Calculations on the reaction N-H* + N-SiH(NMe2)2* → (N)2SiH(NMe2)* + HNMe2 (later ligand exchange; following N-H* + SiH(NMe2)3 → N-SiH(NMe2)2* + HNMe2; the grafted Si is bonded to one NH of the surface) on β-Si3N4(0001) with 6.0 NH2 and 6.0 NH per nm² (1.50 nm² cell) with HSE06-D3(BJ)//r2SCAN+rVV10 (remark: not checked against measurements) yield a reaction energy (to the separated products, at the best site found) of 0.86 eV.

With r2SCAN-D4//PBE0-D3(BJ), we obtain for the gas-phase reaction Si(tBu)4 → SiH(tBu)3 + Me2C=CH2 (remark: not checked against measurements) a reaction enthalpy at 298 K of 46.2 kJ/mol.

Calculations on CH3CH2CHC* → CH3CHCHC* + H* on Co/Si-terminated CoSi(100) with RPBE//rev-vdW-DF2 (remark: not checked against measurements) yield a reaction energy (each species adsorbed separately) of 0.32 eV.

With PBEsol on r2SCAN geometries, we obtain for dissolved Mo in scandium trialuminide (Al3Sc) (Pm-3m) (rich limits set by the pure elements or spontaneous vacancies, ignoring other compounds) (remark: the same calculation in r2SCAN missed its lab check) an equilibrium activation energy of diffusion by Al vacancies, from its most stable site (Al-rich) of 4.51 eV and an equilibrium activation energy of diffusion by Al vacancies, from its most stable site (Sc-rich) of 2.76 eV.